HSE06 (relaxed in HSE06) run on substitutional F on the O site in amorphous In-Ga-O (In:Ga = 1:1), at an O site with original bond lengths of 1.84 and 1.85 Å (Ga–O) and 2.18 Å (In–O) (remark: a learned potential made the glass; not checked against measurements; one site in one model) finished: (-1/+1) defect level below the bottom of the conduction band = -0.87 eV
r²SCAN+rVV10 run on HfO2 in space group Pca2₁ (No. 29), (101)-oriented film, -2% biaxial strain (remark: not checked against measurements) finished: calculated band gap = 4.99 eV
LAK on r²SCAN geometries run on amorphous InGaZnO_x (In/Ga/Zn molar ratio 2/3/1), O atom (neighbours Zn at 1.93 Å (which has 4 O), In at 2.09 Å (5 O), In at 2.23 Å (6 O); H at 2.02 Å; 2.02 Å from the defect) with the most spin in its sphere at interstitial H (charge 0; as H on metal; nearest metals Zn at 1.8 Å, Ga at 2.2 Å, In at 2.5 Å, Ga at 3.2 Å and Ga at 3.4 Å) (remark: a learned potential made the glass; the structure isn't a minimum in HSE06; this form is never the stable one in HSE06) finished: isotropic hyperfine interaction constant of the ¹⁷O nucleus = -93.0 MHz, ¹⁷O hyperfine principal value (smallest in magnitude) = -38.0 MHz, intermediate-magnitude principal value of the ¹⁷O hyperfine tensor = -41.0 MHz, ¹⁷O hyperfine coupling Azz (largest-magnitude principal value) = -200 MHz
r²SCAN ΔSCF on r²SCAN+rVV10 geometries run on bare (100)-oriented silicon surface with asymmetric dimers in a primitive (2×2) pattern, F atom (bonded to Si of the surface; F-surface Si 1.58 Å; one of 2 alike) of reacted NF3 (split into N (on Si) and 3 × F (on Si)), surface concentration Γ = 0.85 nm⁻² (remark: not checked against measurements; other products may be lower) finished: ΔBE(F 1s) vs. F bonded to N in NF3(g) = -3.50 eV, F 1s BE shift, initial-state part (reference: F bonded to N in gas-phase NF3) = -1.78 eV, F 1s BE shift due to final-state effects, referenced to F bound to N in NF3 vapor = -1.72 eV
r2SCAN run on O_i in a-Ga-Zn-O (Ga:Zn = 5:1), at a site where it rests at charge 0 as a peroxide ion, with O bonded to Ga at 1.90 Å, Ga at 2.23 Å, Zn at 2.36 Å, and O bonded to Ga at 1.96 Å, Ga at 2.08 Å, Fermi level at the conduction band minimum, against ½O2 (remark: a learned potential made the glass; not checked against measurements, and a related check on crystals missed; one site in one model) finished: formation energy at charge 0 = 1.08 eV, formation energy at charge -2 = -2.08 eV
CCSD(T)//ωB97X-D3(BJ) run on electron-attachment-induced fragmentation of vapor-phase VCl3(SH) into VCl2(SH)⁻ and neutral Cl (remark: not checked against measurements; a large triples correction) finished: minimum energy thermochemically required for the reaction at 0 K = 0.82 eV
PBEsol on r²SCAN+rVV10 geometries run on vacuum-separated ZrO2 (001) slab containing 4 cation planes and constructed from the non-centrosymmetric orthorhombic structure (space group Pca2_1), 1 O²⁻ relocated to the positive face from the negative face for every 53 Å², 1 by 2 surface cell, polar direction parallel to c (remark: not checked against measurements; it may have no barrier to the lower form; rough, as the bare film leaves this phase; only metastable) finished: E(film with charges on its faces) − E(bare film), per charge pair = 2.290 eV
ωB97M-V/SMD//B3LYP-D4 run on second transition state in the aqueous cleavage of the Si-N bond of SiF-NH at a corner of the cage Si4(NH)6, whose other corners bear H (a cluster model of silicon nitride) by water, 3 further explicit waters, in pure water, associative path; at this point: Si-N breaks finished: Wiberg index of the scissile Si–N bond to the leaving group = 0.18, IAO partial charge of the central Si = 1.85 e, partial charge on the leaving nitrogen from intrinsic atomic orbital analysis = -0.99 e
vdW-DF2 run on Hf(NEtMe)4 adsorbed on Ru(0001), with a full layer of H in fcc hollows, molecular adsorption, coverage 0.63 nm⁻² (remark: not checked against measurements; at best metastable, as a reacted form is lower in r2SCAN+rVV10) finished: adsorption energy, defined as E(adsorbate/surface) − E(surface) − E(free adsorbate) = -0.96 eV
CCSD(T)//ωB97X-D3(BJ) run on fragmentation of gaseous MoCl3(NH2) into MoCl3 and NH2⁻ upon electron capture (remark: not checked against measurements) finished: minimum energy thermochemically required for the reaction at 0 K = 2.35 eV
transition-state theory on r²SCAN+rVV10 run on amorphous InGaZnO4 with 6.9 OH per nm², reaction Ru(EtCp)2 → Ru(EtCp)* + EtCp* (Ru(EtCp)2 = bis(ethylcyclopentadienyl)ruthenium), 1.16 nm² cell, gas at 10 Pa (remark: this method missed its lab check on sticking probabilities; crowded by its periodic images; one patch of a glass that a learned potential made; the saddle covers only part of the step; the slab has a lower form; with estimated vibrations) finished: log₁₀ of the Arrhenius prefactor for the surface reaction starting from the adsorbed state, in s⁻¹, at 250 °C = 12.3, log10(k/s⁻¹) from the adsorbed state at 250 °C = -8.9
PBE0-D3(BJ)//ωB97X-D3(BJ) run on the gas-phase ion-pair formation e⁻ + SiMe2(iPr) → SiMe(iPr)⁺ + CH3⁻ + e⁻ (remark: not checked against measurements) finished: minimum energy thermochemically required for the reaction at 0 K = 10.19 eV
PBE0-D3(BJ)//ωB97X-D3(BJ) run on the gas-phase dissociative electron attachment e⁻ + TiMeF → TiMe⁻ + F (remark: not checked against measurements) finished: minimum energy thermochemically required for the reaction at 0 K = 5.64 eV
LAK on r²SCAN geometries run on amorphous In2O3, In atom (bonded to 4 O; to 5 O without the defect; 2.39 Å from the defect) at an O vacancy holding one H (charge +1; as H on metal; the missing O was bonded to 3 In; nearest metals In at 1.9 Å, In at 2.3 Å, In at 2.4 Å, In at 3.4 Å and In at 4.0 Å) (remark: such values missed their lab check, which had only other elements; a learned potential made the glass) finished: quadrupole coupling constant C_Q of ¹¹⁵In = 245 MHz
LAK on r²SCAN geometries run on amorphous indium zinc oxide with an atomic In:Zn ratio of 1:5, Zn atom (bonded to 4 O; 3.85 Å from the defect) at interstitial H (charge -1; as a hydroxyl; nearest metals Zn at 2.3 Å, Zn at 2.4 Å, Zn at 2.4 Å, Zn at 2.5 Å and In at 2.8 Å) (remark: such values missed their lab check; a learned potential made the glass; it may ionize in a larger cell; metals trap two of the electrons, and in HSE06 such forms are almost never as stable as charge +1) finished: ⁶⁷Zn quadrupolar coupling constant C_Q = -20.2 MHz
r²SCAN on rescaled PBEsol geometries run on Co (P63/mmc, #194), unsupported (0001) film with a thickness of 0.4 nm, made, 2 monolayers (remark: this method missed its lab check on elements' work functions) finished: electron work function = 4.96 eV
B2GP-PLYP-D3(BJ)//ωB97X-D3(BJ) run on the gas-phase dissociative ionization e⁻ + OsO2Cl → OsO2 + Cl⁺ + 2 e⁻ (remark: not checked against measurements) finished: minimum energy thermochemically required for the reaction at 0 K = 17.08 eV
r2SCAN run on amorphous InGaZnO_x (In/Ga/Zn molar ratio 2/1/1), O atom (bonded to 1 Ga and 2 Zn; 3.19 Å from the defect) at interstitial H (charge +1; as a hydroxyl; nearest metals Zn at 2.2 Å, Ga at 2.4 Å, Zn at 2.4 Å, In at 2.6 Å and In at 2.8 Å) (remark: such values missed their lab check; a learned potential made the glass; the sign means little, as η is near 1) finished: C_Q (e²qQ/h) of ¹⁷O = 4.49 MHz, asymmetry ηQ of the quadrupole coupling tensor = 0.91
rev-vdW-DF2 run on the reaction SiF4* → SiF3* + F* on Si-terminated C49-TiSi2(021) (axes a < c < b) (remark: this method missed its lab check; DFT didn't follow the whole path) finished: reaction barrier measured from the adsorbed reactant = 0.44 eV, ETS − E(gas-phase reactant) = 0.25 eV
r²SCAN-D4//ωB97X-D3(BJ) (ωB97X-V for some structures) run on gas-phase reaction Ru(C6H6) + Si(OH)(NH2)3 → RuH(OSi(NH2)3)(C6H6), second reactant: a molecular model of a silanol on nitride; surface modeled: silicon nitride (remark: not checked against measurements) finished: heat of reaction ΔH at 298 K = -183.8 kJ mol⁻¹
r2SCAN run on amorphous Ga-Zn oxide (Ga:Zn = 1:2), O atom (bonded to 2 Ga and 1 Zn; 3.39 Å from the defect) at an O vacancy (charge 0; the missing O was bonded to 4 Zn; nearest metals Zn at 1.5 Å, Zn at 1.5 Å, Zn at 1.8 Å, Ga at 2.9 Å and Zn at 3.0 Å) (remark: not checked against measurements; a learned potential made the glass; with the core hole its sign may differ) finished: O 1s binding energy shift without final-state effects, relative to the O average in the defect-free film = -0.12 eV, defect-induced initial-state shift in the O 1s binding energy of the same atom = 0.11 eV
rev-vdW-DF2 run on reaction AlH2(iPr-amd)* → AlH(iPr-amd)* + H* on Al/Ni-terminated NiAl(110), iPr-amd: N,N'-diisopropylacetamidinate (remark: this method puts whole depositions too far uphill) finished: reaction energy relative to isolated adsorbed species, without coadsorbate interactions = -0.17 eV
r2SCAN run on near-interface N_O with added F in a-SiO2/a-InGaZnO4 (model 2), d_int = 6.4 Å (in a-InGaZnO4, from interface #1) (remark: one site in one model; its depth differs with its charge; not checked against measurements) finished: DFT reaction energy of passivation against F2 molecules, EF at mid-gap in amorphous InGaZnO4 (negative values exothermic) = -2.39 eV, reaction energy for passivating the defect with HF and liberating 1/2 H2, Fermi level at the middle of the amorphous InGaZnO4 band gap (exothermic negative) = 0.42 eV
ωB97M-V//ωB97X-D3(BJ) run on gas-phase dissociative electron attachment e⁻ + Htriaz → (CH3)2CHNNNH⁻ + iPr, parent molecule: 1,3-diisopropyltriazene (remark: not checked against measurements) finished: minimum energy thermochemically required for the reaction at 0 K = 1.42 eV